Relaxed structures from a DFT study of these cases:
- an O vacancy with 2 La in place of 2 Hf beside it near the interface of amorphous HfO2 on amorphous SiO2
- an O vacancy near the interface of amorphous HfO2 on amorphous SiO2

They can include metastable forms and reference structures, such as a clean host or a free molecule. Learned potentials proposed many of the starting structures, and made any amorphous part.

A periodic cell (Hf38La2O149Si35, charge -1, net moment 1 μB), relaxed in HSE06:
224
Lattice="11 0 0 0 11 0 0 0 24.3671" pbc="T T T"
O 6.951 3.588 0.061
Si 7.928 2.287 0.166
Hf 7.988 7.321 0.155
Hf 3.31 10.773 0.192
O 1.151 3.275 0.503
O 0.749 8.778 0.616
Hf 4.277 7.594 0.849
O 7.004 1.185 0.953
O 9.255 2.728 1.012
Hf 10.512 4.575 1.112
O 1.656 0.298 1.24
O 6.185 8.024 1.186
O 8.643 5.692 1.337
O 8.912 8.573 1.503
Hf 7.241 10.027 1.547
Hf 10.841 10.468 1.487
O 4.019 0.894 1.798
O 3.517 9.322 1.818
O 8.966 0.06 2.044
Hf 2.29 2.151 1.973
O 0.502 5.897 2.265
O 3.354 6.709 2.404
O 4.104 3.36 2.462
Hf 5.602 1.928 2.709
O 0.063 1.311 2.851
O 7.32 2.957 2.953
O 0.148 9.104 3.029
O 5.815 10.784 2.973
Hf 9.15 1.84 3.105
O 9.73 4.07 3.133
Hf 7.803 4.957 3.086
Hf 1.561 7.601 3.22
O 1.424 3.446 3.266
O 7.491 9.141 3.395
O 5.891 5.481 3.493
Hf 3.731 10.455 3.478
Hf 3.945 5.089 3.623
Hf 9.284 8.284 3.565
O 2.5 1.005 3.759
O 8.269 6.604 4.132
Hf 0.292 4.955 4.245
O 8.146 0.566 4.44
O 2.766 8.735 4.386
O 2.127 5.941 4.512
O 10.93 7.111 4.519
O 5.215 1.651 4.623
Hf 1.04 1.939 4.834
Hf 6.645 10.079 4.939
O 9.925 2.315 5.107
O 3.765 3.845 5.238
O 4.638 10.129 5.245
O 7.464 4.377 5.323
O 0.206 0.125 5.458
O 4.413 6.247 5.483
O 6.115 8.139 5.453
O 9.233 9.023 5.468
O 1.181 3.813 5.703
Hf 6.533 6.195 5.692
O 10.013 5.191 5.8
Hf 9.227 0.267 6.117
Hf 4.112 8.264 6.077
Hf 4.278 2.173 6.329
O 2.304 1.351 6.394
Hf 8.909 3.615 6.404
Hf 10.06 7.202 6.414
Hf 2.63 5.082 6.51
O 7.369 10.556 6.791
O 8.126 6.753 6.917
O 8.339 1.816 7.112
O 0.355 8.593 7.14
Hf 1.231 10.61 7.093
O 2.745 9.342 7.282
O 5.826 2.831 7.482
O 0.814 5.99 7.486
O 4.761 0.585 7.628
O 3.229 6.802 7.581
O 3.264 3.644 7.806
O 5.91 5.822 7.831
O 10.387 0.018 7.93
O 5.034 8.71 7.865
O 0.403 3.166 8.136
Hf 6.743 1.014 8.216
O 8.973 4.351 8.272
Hf 1.598 7.721 8.493
O 2.19 0.307 8.789
Hf 7.755 6.013 8.82
Hf 3.998 10.218 8.914
Hf 1.907 2.312 9.14
Hf 10.861 4.751 9.141
O 9.682 6.725 9.068
Hf 5.072 3.829 9.244
Hf 4.83 7.21 9.232
O 6.128 10.419 9.533
O 8.498 1.111 9.602
O 6.874 7.573 9.711
O 3.154 8.362 9.679
O 0.382 9.153 9.786
O 6.206 2.127 9.92
Hf 10.169 10.939 9.882
O 3.72 2.438 9.959
O 6.979 4.526 9.993
O 4.12 5.506 10.022
O 0.943 6.464 10.036
O 0.477 1.322 10.471
O 1.303 3.829 10.475
Hf 8.011 2.853 10.643
Hf 10.352 7.686 10.745
O 9.03 9.364 10.706
O 9.791 3.857 10.804
Hf 7.009 9.297 10.878
O 3.925 10.619 11.104
O 5.09 8.306 11.22
O 8.816 6.657 11.699
La 2.39 5.594 11.751
La 4.733 1.785 11.876
Hf 0.16 2.709 11.969
Si 4.134 9.324 12.046
O 9.326 1.527 12.071
O 7.196 10.897 12.179
O 2.378 2.213 12.435
O 0.436 7.238 12.45
O 7.087 2.479 12.461
O 2.806 8.754 12.772
Si 7.954 1.137 12.865
O 7.128 8.148 12.904
O 0.69 4.334 13.239
Si 8.291 7.002 13.152
O 5.093 9.717 13.367
O 3.421 6.253 13.58
Si 1.878 1.526 13.817
O 0.309 1.77 13.794
O 2.209 10.956 13.836
Si 0.02 7.479 13.991
O 9.427 7.774 14.019
O 7.688 5.803 14.059
Si 6.168 8.749 14.112
Si 2.229 9.402 14.157
O 8.008 0.957 14.467
O 0.787 8.795 14.511
Si 0.126 4.608 14.73
O 9.548 4.178 14.775
Si 4.375 6.258 14.815
O 5.488 7.465 14.778
O 5.047 4.767 14.935
O 0.316 6.211 14.942
O 2.816 2.154 14.978
O 7.206 9.52 15.08
Si 8.249 4.953 15.329
O 3.146 9.187 15.464
Si 7.939 10.861 15.642
O 7.177 3.92 15.977
O 0.752 3.912 16.05
Si 5.574 3.927 16.213
O 3.62 6.44 16.245
O 4.99 2.414 16.295
O 9.425 10.755 16.286
Si 3.452 1.921 16.437
O 8.692 5.975 16.511
O 7.032 0.285 16.907
O 3.268 0.401 16.904
O 0.441 1.377 16.894
Si 3.493 9.812 16.902
O 5.054 9.636 17.18
Si 0.993 2.876 17.262
Si 10.149 0.587 17.479
O 2.594 2.805 17.486
O 5.014 4.639 17.571
Si 4.368 6.131 17.632
O 5.654 7.082 17.773
Si 6.3 10.286 17.935
Si 9.001 5.83 18.086
O 2.686 9.047 18.063
O 9.225 1.74 18.174
O 7.19 9.025 18.438
O 8.889 4.286 18.501
O 10.404 6.523 18.477
O 0.278 3.291 18.658
O 10.524 10.567 18.674
O 3.327 6.511 18.8
Si 6.683 7.557 18.9
Si 9.716 3.029 19.036
O 7.922 6.577 18.988
O 5.934 0.14 19.248
Si 2.73 7.961 19.261
O 1.257 7.757 19.794
Si 10.748 7.251 19.886
Si 9.881 10.179 20.115
O 9.857 8.571 20.199
O 6.004 7.459 20.349
O 8.382 10.746 20.262
Si 6.917 0.36 20.513
O 3.654 8.522 20.476
O 9.475 2.82 20.625
O 7.024 1.941 20.765
O 10.535 6.177 21.078
Si 4.717 7.61 21.304
O 10.762 10.87 21.272
Si 8.167 2.74 21.587
O 3.95 6.24 21.673
O 6.245 10.635 21.771
O 7.632 4.21 21.956
O 0.917 1.866 22.564
O 5.328 8.34 22.62
Si 0.34 0.34 22.698
O 2.506 4.112 22.693
O 5.097 4.16 22.703
Si 10.608 6.577 22.657
O 0.939 7.554 22.669
Si 3.799 5.114 22.851
O 8.395 1.946 22.994
O 1.647 10.3 22.959
O 9.32 7.402 23.094
Si 6.131 9.693 23.051
Si 6.592 4.553 23.166
Si 1.901 2.81 23.459
O 6.715 6.071 23.595
Si 1.502 8.724 23.59
O 10.733 5.322 23.664
O 7.51 9.369 23.819
O 10.403 0.077 23.949
O 3.1 8.648 23.856
O 3.051 1.837 24.061
O 3.812 5.91 24.239
O 5.26 10.405 24.204

A periodic cell (Hf38La2O149Si35, charge -2), relaxed in HSE06:
224
Lattice="11 0 0 0 11 0 0 0 24.3671" pbc="T T T"
O 6.955 3.601 0.039
Si 7.926 2.296 0.158
Hf 7.998 7.333 0.167
Hf 3.32 10.781 0.196
O 1.158 3.275 0.501
O 0.75 8.782 0.609
O 7.004 1.194 0.935
Hf 4.284 7.598 0.858
O 9.256 2.738 0.996
Hf 10.509 4.58 1.112
O 1.661 0.292 1.234
O 6.194 8.032 1.181
O 8.65 5.701 1.331
O 8.917 8.594 1.505
Hf 7.244 10.048 1.549
Hf 10.839 10.474 1.488
O 4.012 0.904 1.802
O 3.53 9.327 1.81
O 8.968 0.081 2.035
Hf 2.275 2.147 1.988
O 0.512 5.895 2.253
O 3.35 6.718 2.398
O 4.086 3.357 2.472
Hf 5.593 1.945 2.735
O 0.074 1.322 2.826
O 7.325 2.961 2.942
O 0.151 9.112 3.022
O 5.811 10.807 2.966
Hf 9.161 1.858 3.103
O 9.736 4.075 3.116
Hf 7.796 4.969 3.093
Hf 1.561 7.603 3.217
O 1.423 3.446 3.274
O 5.885 5.482 3.396
O 7.494 9.174 3.396
Hf 3.723 10.461 3.476
Hf 3.952 5.101 3.629
Hf 9.284 8.308 3.583
O 2.497 1.009 3.772
O 8.262 6.629 4.119
Hf 0.302 4.954 4.237
O 8.147 0.594 4.43
O 2.761 8.747 4.371
O 2.13 5.954 4.505
O 10.932 7.114 4.505
O 5.222 1.673 4.643
Hf 1.049 1.952 4.861
Hf 6.635 10.118 4.939
O 9.935 2.336 5.094
O 3.779 3.865 5.248
O 4.63 10.144 5.229
O 7.457 4.41 5.305
O 0.203 0.141 5.442
O 4.445 6.272 5.441
O 6.131 8.179 5.448
O 9.258 9.05 5.463
O 1.192 3.829 5.704
Hf 6.567 6.249 5.716
O 10.013 5.184 5.773
Hf 9.222 0.272 6.116
Hf 4.119 8.278 6.075
O 2.291 1.369 6.429
Hf 4.292 2.203 6.379
Hf 8.898 3.62 6.398
Hf 10.107 7.179 6.419
Hf 2.639 5.09 6.518
O 7.372 10.57 6.782
O 8.184 6.789 6.913
O 8.344 1.825 7.11
O 0.376 8.587 7.139
Hf 1.222 10.584 7.071
O 2.756 9.356 7.254
O 5.824 2.83 7.522
O 0.805 6.002 7.469
O 3.23 6.828 7.542
O 4.766 0.573 7.601
O 3.235 3.658 7.818
O 5.957 5.957 7.759
O 5.037 8.751 7.849
O 10.367 10.984 7.907
O 0.361 3.154 8.111
Hf 6.734 1.036 8.232
O 8.973 4.377 8.237
Hf 1.61 7.72 8.512
O 2.117 0.247 8.787
Hf 7.76 6.018 8.81
Hf 3.982 10.26 8.923
Hf 1.873 2.264 9.105
Hf 10.855 4.731 9.148
O 9.694 6.696 9.095
Hf 4.864 7.258 9.207
Hf 5.003 3.807 9.385
O 6.136 10.415 9.532
O 8.509 1.114 9.617
O 6.897 7.576 9.725
O 3.172 8.389 9.655
O 3.702 2.235 9.841
O 0.389 9.117 9.78
O 6.967 4.516 9.946
O 4.103 5.563 9.941
Hf 10.158 10.912 9.858
O 6.214 2.082 9.961
O 0.975 6.434 10.038
O 0.442 1.295 10.471
O 1.303 3.783 10.452
Hf 7.963 2.848 10.685
O 9.044 9.34 10.703
O 9.777 3.845 10.782
Hf 10.375 7.657 10.76
Hf 7.017 9.31 10.882
O 3.923 10.626 11.096
O 5.098 8.315 11.222
La 2.492 5.49 11.725
O 8.831 6.634 11.718
La 4.672 1.866 11.912
Hf 0.134 2.693 11.963
Si 4.142 9.342 12.04
O 9.3 1.568 12.11
O 7.253 10.858 12.212
O 2.304 2.187 12.434
O 7.051 2.458 12.511
O 0.445 7.229 12.461
O 2.813 8.773 12.768
Si 7.94 1.132 12.898
O 7.135 8.133 12.911
O 0.657 4.319 13.229
Si 8.3 6.995 13.162
O 5.103 9.713 13.368
O 3.345 6.273 13.619
Si 1.828 1.507 13.825
O 0.265 1.776 13.823
O 2.137 10.937 13.874
Si 0.029 7.449 13.997
O 9.435 7.763 14.035
O 7.688 5.801 14.073
Si 6.166 8.734 14.105
Si 2.228 9.381 14.16
O 7.998 0.947 14.503
O 0.807 8.746 14.547
Si 0.11 4.581 14.723
O 9.53 4.157 14.808
Si 4.34 6.266 14.816
O 5.473 7.453 14.768
O 5.013 4.772 14.939
O 2.803 2.135 14.964
O 0.296 6.179 14.956
O 7.194 9.495 15.099
Si 8.239 4.953 15.342
O 3.17 9.182 15.457
Si 7.926 10.836 15.656
O 0.751 3.885 16.042
O 7.155 3.932 15.989
Si 5.552 3.928 16.206
O 4.984 2.41 16.277
O 3.617 6.457 16.265
O 9.412 10.726 16.305
Si 3.45 1.907 16.417
O 8.679 5.978 16.526
O 7.019 0.26 16.925
O 3.289 0.389 16.899
O 0.44 1.352 16.894
Si 3.494 9.798 16.899
Si 0.994 2.854 17.25
O 5.044 9.597 17.226
Si 10.145 0.57 17.48
O 2.593 2.781 17.477
O 4.986 4.62 17.574
Si 4.375 6.126 17.638
O 5.687 7.043 17.771
Si 6.295 10.262 17.956
Si 9.008 5.826 18.094
O 2.662 9.046 18.055
O 9.226 1.728 18.176
O 8.903 4.278 18.497
O 10.411 6.521 18.482
O 7.194 9.007 18.459
O 0.287 3.271 18.652
O 10.526 10.559 18.681
O 3.347 6.522 18.813
Si 6.693 7.534 18.911
Si 9.725 3.018 19.032
O 7.94 6.564 19.019
O 5.935 0.124 19.266
Si 2.732 7.968 19.259
O 1.264 7.75 19.801
Si 10.753 7.249 19.891
Si 9.886 10.177 20.124
O 9.864 8.569 20.208
O 5.992 7.436 20.348
O 8.385 10.74 20.274
Si 6.925 0.366 20.52
O 3.657 8.542 20.468
O 9.489 2.818 20.622
O 7.039 1.952 20.743
O 10.538 6.177 21.083
Si 4.71 7.622 21.303
O 10.771 10.875 21.271
Si 8.176 2.747 21.579
O 3.929 6.263 21.68
O 6.252 10.673 21.793
O 7.643 4.221 21.938
O 0.924 1.871 22.56
O 5.336 8.363 22.603
Si 0.349 0.344 22.699
O 2.516 4.116 22.696
O 5.11 4.185 22.674
Si 10.615 6.583 22.663
O 0.948 7.558 22.665
Si 3.804 5.125 22.851
O 8.395 1.952 22.983
O 1.655 10.303 22.954
Si 6.605 4.572 23.149
O 9.332 7.414 23.101
Si 6.14 9.706 23.057
Si 1.91 2.812 23.461
O 6.733 6.09 23.575
Si 1.511 8.728 23.589
O 10.741 5.322 23.658
O 7.52 9.379 23.814
O 10.407 0.083 23.943
O 3.108 8.648 23.853
O 3.062 1.832 24.043
O 3.83 5.911 24.242
O 5.269 10.406 24.214

A periodic cell (Hf38La2O149Si35, charge -2), relaxed in HSE06:
224
Lattice="11 0 0 0 11 0 0 0 24.3671" pbc="T T T"
O 6.978 3.679 0.005
Si 7.939 2.37 0.138
Hf 8.037 7.329 0.153
Hf 3.326 10.806 0.16
O 1.22 3.235 0.513
O 0.744 8.782 0.525
O 6.978 1.27 0.886
Hf 4.314 7.638 0.853
O 9.264 2.799 0.995
O 1.652 0.283 1.147
Hf 10.562 4.605 1.117
O 6.238 8.008 1.159
O 8.726 5.804 1.45
O 9.012 8.695 1.377
Hf 10.81 10.468 1.374
Hf 7.242 10.08 1.468
O 3.954 0.925 1.819
O 3.463 9.309 1.833
O 8.958 0.138 1.936
Hf 2.169 2.078 2.061
O 0.659 5.835 2.22
O 3.457 6.731 2.417
O 4.15 3.408 2.471
Hf 5.621 1.975 2.642
O 0.109 1.311 2.708
O 7.365 3.002 2.938
O 0.21 9.158 2.947
O 5.819 10.789 2.879
Hf 9.216 1.87 3.068
O 9.825 4.088 3.158
Hf 1.645 7.645 3.185
Hf 7.914 4.958 3.263
O 7.526 9.128 3.272
O 1.443 3.383 3.378
Hf 9.346 8.305 3.381
Hf 3.736 10.468 3.473
Hf 4.046 5.113 3.646
O 6.007 5.511 3.595
O 2.473 0.964 3.867
O 8.17 0.586 4.326
Hf 0.408 4.98 4.259
O 8.402 6.691 4.28
O 10.954 7.119 4.326
O 2.768 8.762 4.409
O 5.261 1.641 4.535
O 2.209 5.972 4.507
Hf 6.668 10.08 4.828
Hf 1.147 1.957 5.046
O 10.036 2.267 5.072
O 3.887 3.863 5.238
O 4.681 10.156 5.19
O 9.295 9.106 5.263
O 7.726 4.45 5.374
O 6.15 8.152 5.421
O 4.485 6.279 5.512
O 0.297 0.133 5.669
O 1.293 3.889 5.746
Hf 6.569 6.209 5.752
O 10.208 5.31 5.917
Hf 9.215 0.292 6.043
Hf 4.137 8.346 6.121
Hf 9.862 7.298 6.158
Hf 4.432 2.159 6.296
Hf 9.211 3.581 6.547
Hf 2.773 5.128 6.535
O 2.419 1.625 6.602
O 7.321 10.633 6.644
O 8.108 6.858 7.008
O 8.435 1.814 7.112
O 0.472 8.067 7.065
Hf 0.828 10.117 7.266
O 5.96 2.857 7.388
O 3.215 6.966 7.435
O 2.762 9.651 7.358
O 4.936 0.542 7.507
O 3.461 3.656 7.828
O 9.802 10.314 7.76
O 10.996 3.095 7.851
O 1.266 5.506 7.927
O 5.944 5.829 7.868
O 5.101 8.738 7.851
Hf 6.808 1.025 8.178
O 8.83 4.348 8.32
O 0.825 0.55 8.644
Hf 1.895 2.287 8.623
Hf 1.659 7.412 8.703
Hf 7.816 6.045 8.899
Hf 4.052 10.294 8.926
Hf 5.179 3.966 9.104
Hf 10.798 4.621 9.165
O 9.769 6.549 9.179
Hf 4.923 7.301 9.281
O 3.301 1.141 9.404
O 0.444 8.963 9.546
O 3.212 8.354 9.64
O 6.137 10.478 9.624
O 8.483 1.175 9.691
O 6.96 7.638 9.743
Hf 10.127 10.872 9.747
O 6.096 2.228 9.809
O 4.097 5.604 9.87
O 6.919 4.621 10.122
O 1.168 3.426 10.223
O 0.982 6.298 10.308
O 9.084 9.3 10.646
Hf 7.881 2.871 10.753
O 9.703 3.791 10.785
Hf 10.42 7.65 10.812
Hf 7.081 9.331 10.957
O 0.062 0.837 11.136
O 3.84 10.412 11.125
O 5.156 8.219 11.268
La 4.449 1.636 11.521
La 2.614 4.96 11.622
O 8.901 6.654 11.805
Hf 10.984 2.581 11.996
Si 4.151 9.189 12.099
O 7.436 10.842 12.265
O 8.981 2.043 12.437
O 6.607 2.323 12.409
O 2.343 2.313 12.456
O 0.386 7.602 12.532
O 7.212 8.182 12.948
O 2.887 8.65 12.94
Si 7.686 1.241 13
O 0.613 4.322 13.158
Si 8.353 7.026 13.243
O 5.169 9.73 13.316
O 3.501 6.046 13.379
O 2.186 10.96 13.709
Si 1.858 1.537 13.811
O 0.297 1.79 13.882
O 7.677 5.824 14.094
Si 0.039 7.583 14.084
Si 6.181 8.747 14.111
O 9.427 7.774 14.203
Si 2.25 9.446 14.205
O 7.625 1.063 14.602
Si 0.132 4.63 14.66
Si 4.376 6.189 14.664
O 5.444 7.442 14.658
O 0.851 8.832 14.719
O 9.552 4.224 14.81
O 5.092 4.733 14.89
O 0.383 6.223 14.887
O 2.825 2.074 14.995
O 7.123 9.523 15.17
Si 8.252 4.981 15.358
O 3.231 9.369 15.487
Si 7.779 10.914 15.71
O 0.78 3.924 15.976
O 7.194 3.941 16.02
O 3.617 6.438 16.097
Si 5.585 3.929 16.195
O 9.318 10.885 16.227
O 5.002 2.423 16.313
Si 3.462 1.95 16.459
O 8.68 6.018 16.531
O 0.418 1.4 16.894
O 6.937 0.265 17.037
Si 3.451 9.886 16.979
O 3.302 0.474 17.055
Si 0.986 2.912 17.204
Si 10.095 0.634 17.44
O 4.959 9.591 17.407
O 2.582 2.865 17.46
O 4.969 4.665 17.516
Si 4.365 6.173 17.498
O 5.703 7.062 17.652
O 2.519 9.106 18.035
Si 8.993 5.855 18.096
Si 6.235 10.268 18.074
O 9.21 1.78 18.189
O 8.874 4.313 18.512
O 10.397 6.544 18.48
O 7.153 9.014 18.53
O 0.274 3.352 18.599
O 10.417 10.551 18.599
O 3.333 6.597 18.662
Si 6.646 7.515 18.866
Si 9.733 3.071 19.022
O 7.919 6.59 19.012
Si 2.693 7.995 19.196
O 5.902 0.131 19.386
O 1.269 7.706 19.808
Si 10.746 7.254 19.892
Si 9.871 10.197 20.086
O 9.886 8.591 20.213
O 5.902 7.334 20.272
O 8.373 10.738 20.339
O 3.637 8.568 20.392
Si 6.936 0.418 20.588
O 9.544 2.871 20.62
O 7.093 2.007 20.728
O 10.525 6.174 21.077
Si 4.664 7.638 21.242
O 10.821 10.93 21.164
Si 8.224 2.805 21.564
O 3.857 6.312 21.677
O 7.676 4.277 21.902
O 6.255 10.826 21.912
O 0.949 1.892 22.536
O 5.335 8.427 22.491
Si 0.381 0.36 22.614
O 5.13 4.257 22.625
O 1.003 7.528 22.627
O 2.539 4.133 22.726
Si 10.652 6.579 22.651
Si 3.807 5.166 22.845
O 1.672 10.301 22.879
O 8.433 2.022 22.976
Si 6.627 4.629 23.099
O 9.383 7.42 23.105
Si 6.141 9.717 23.051
Si 1.963 2.792 23.45
O 6.775 6.146 23.52
Si 1.539 8.733 23.528
O 10.765 5.321 23.659
O 10.411 0.085 23.835
O 3.134 8.68 23.829
O 7.532 9.36 23.766
O 3.134 1.773 23.909
O 3.872 5.955 24.235
O 5.302 10.32 24.303

A periodic cell (Hf38La2O149Si35), relaxed in HSE06:
224
Lattice="11 0 0 0 11 0 0 0 24.3671" pbc="T T T"
O 6.947 3.584 0.08
Hf 7.98 7.317 0.137
Si 7.927 2.283 0.165
Hf 3.295 10.763 0.18
O 1.143 3.271 0.5
O 0.729 8.774 0.6
Hf 4.268 7.59 0.843
O 7 1.179 0.955
O 9.253 2.722 1.017
Hf 10.521 4.575 1.103
O 1.646 0.294 1.237
O 6.176 8.02 1.194
O 8.648 5.687 1.325
O 8.902 8.56 1.503
Hf 7.232 10.009 1.54
Hf 10.835 10.457 1.469
O 4.014 0.883 1.786
O 3.486 9.308 1.825
O 8.962 0.05 2.043
Hf 2.292 2.149 1.956
O 0.502 5.896 2.277
O 3.351 6.698 2.411
O 4.109 3.356 2.451
Hf 5.604 1.915 2.665
O 0.058 1.308 2.865
O 7.314 2.95 2.946
Hf 7.803 4.941 3.047
O 0.145 9.091 3.024
O 5.807 10.767 2.965
Hf 9.146 1.831 3.095
O 9.724 4.07 3.137
Hf 1.561 7.597 3.224
O 1.427 3.446 3.264
O 7.496 9.142 3.402
O 5.889 5.479 3.494
Hf 3.727 10.449 3.471
Hf 3.94 5.078 3.612
Hf 9.282 8.273 3.553
O 2.5 1.002 3.74
O 8.242 6.593 4.121
Hf 0.284 4.95 4.247
O 8.147 0.56 4.448
O 2.77 8.72 4.402
O 2.127 5.929 4.53
O 10.921 7.104 4.526
O 5.227 1.63 4.591
Hf 1.036 1.929 4.811
Hf 6.637 10.088 4.929
O 9.917 2.309 5.111
O 3.761 3.83 5.236
O 7.451 4.362 5.308
O 4.628 10.138 5.257
O 6.105 8.146 5.443
O 0.215 0.119 5.479
O 4.423 6.237 5.486
O 9.229 9.008 5.475
Hf 6.539 6.195 5.615
O 1.172 3.796 5.711
O 10.005 5.19 5.813
Hf 9.236 0.264 6.113
Hf 4.113 8.258 6.072
O 2.333 1.322 6.343
Hf 4.282 2.136 6.271
Hf 8.891 3.616 6.386
Hf 10.045 7.219 6.416
Hf 2.62 5.063 6.502
O 7.364 10.561 6.796
O 8.093 6.731 6.91
O 8.362 1.81 7.128
O 0.354 8.603 7.144
Hf 1.256 10.658 7.12
O 2.745 9.354 7.309
O 5.861 2.83 7.406
O 0.82 5.982 7.494
O 3.231 6.786 7.589
O 4.772 0.609 7.66
O 3.313 3.618 7.812
O 10.407 0.052 7.945
O 5.882 5.735 7.881
O 5.038 8.693 7.87
Hf 6.766 1.003 8.208
O 0.512 3.18 8.198
O 8.984 4.338 8.28
Hf 1.599 7.721 8.477
O 2.264 0.392 8.812
Hf 7.766 6.018 8.816
Hf 4.018 10.193 8.902
O 9.678 6.751 9.048
Hf 5.151 3.88 9.071
Hf 10.869 4.765 9.147
Hf 1.983 2.384 9.248
Hf 4.825 7.187 9.255
O 8.485 1.116 9.624
O 6.119 10.437 9.561
O 6.876 7.584 9.69
O 3.152 8.34 9.694
O 0.39 9.186 9.793
O 6.18 2.202 9.879
Hf 10.193 10.958 9.888
O 6.964 4.543 10.018
O 0.925 6.486 10.031
O 3.783 2.733 10.146
O 4.186 5.472 10.074
O 0.482 1.351 10.505
O 1.285 3.877 10.543
Hf 8.023 2.863 10.64
Hf 10.346 7.71 10.737
O 9.03 9.392 10.707
O 9.778 3.881 10.808
Hf 7.018 9.288 10.888
O 3.912 10.582 11.116
O 5.097 8.282 11.22
O 8.807 6.688 11.684
La 4.743 1.643 11.841
La 2.353 5.662 11.771
Hf 0.145 2.738 12.001
O 9.276 1.61 12.106
Si 4.128 9.274 12.054
O 7.165 10.925 12.173
O 2.443 2.189 12.431
O 7.001 2.485 12.431
O 0.419 7.251 12.448
O 2.803 8.707 12.782
Si 7.904 1.172 12.876
O 7.13 8.161 12.904
Si 8.287 7.004 13.15
O 0.723 4.332 13.268
O 5.087 9.709 13.357
O 3.498 6.22 13.546
Si 1.913 1.51 13.805
O 0.339 1.735 13.766
O 2.27 10.943 13.805
O 7.693 5.791 14.039
Si 0.011 7.496 13.997
O 9.418 7.773 14.024
Si 6.173 8.757 14.122
Si 2.235 9.394 14.161
O 7.947 0.998 14.474
O 0.774 8.822 14.495
O 9.566 4.193 14.764
Si 0.143 4.625 14.755
Si 4.412 6.241 14.814
O 5.507 7.467 14.785
O 5.083 4.755 14.932
O 0.337 6.232 14.941
O 2.812 2.149 14.985
O 7.205 9.549 15.07
Si 8.255 4.951 15.323
O 3.141 9.169 15.469
Si 7.925 10.893 15.649
O 7.198 3.904 15.972
O 0.756 3.927 16.074
Si 5.593 3.912 16.218
O 3.63 6.419 16.227
O 4.995 2.405 16.294
O 9.423 10.797 16.258
Si 3.454 1.916 16.444
O 8.691 5.982 16.496
O 7.03 0.292 16.926
O 3.261 0.393 16.897
O 0.444 1.386 16.9
Si 3.494 9.806 16.905
O 5.058 9.639 17.165
Si 1 2.879 17.281
Si 10.145 0.599 17.476
O 2.602 2.804 17.494
O 5.03 4.634 17.567
Si 4.365 6.119 17.629
O 5.635 7.087 17.782
Si 6.294 10.283 17.943
Si 9 5.835 18.075
O 2.691 9.038 18.064
O 9.225 1.747 18.18
O 7.185 9.021 18.439
O 8.9 4.289 18.483
O 10.399 6.534 18.464
O 0.285 3.289 18.677
O 10.499 10.556 18.658
O 3.309 6.493 18.785
Si 6.677 7.553 18.902
Si 9.717 3.035 19.041
O 7.913 6.568 18.976
O 5.917 0.128 19.259
Si 2.726 7.946 19.257
O 1.252 7.756 19.792
Si 10.743 7.251 19.878
Si 9.866 10.175 20.107
O 9.851 8.567 20.2
O 8.367 10.739 20.268
O 6.012 7.454 20.358
Si 6.904 0.356 20.52
O 3.654 8.502 20.472
O 9.462 2.834 20.628
O 7.014 1.939 20.767
O 10.529 6.169 21.066
Si 4.718 7.597 21.303
O 10.752 10.872 21.259
Si 8.154 2.741 21.587
O 3.957 6.225 21.672
O 6.231 10.642 21.785
O 7.614 4.208 21.968
O 0.907 1.863 22.559
Si 10.605 6.568 22.643
O 5.317 8.332 22.626
Si 0.328 0.337 22.685
O 2.493 4.11 22.691
O 5.082 4.143 22.73
O 0.934 7.547 22.657
Si 3.789 5.107 22.854
O 8.388 1.946 22.995
O 1.636 10.298 22.952
O 9.313 7.388 23.085
Si 6.119 9.686 23.054
Si 6.577 4.543 23.18
Si 1.89 2.807 23.45
O 6.695 6.062 23.614
Si 1.49 8.719 23.576
O 10.737 5.319 23.661
O 7.501 9.36 23.818
O 10.394 0.076 23.941
O 3.087 8.648 23.856
O 3.038 1.833 24.064
O 3.792 5.91 24.24
O 5.251 10.384 24.222
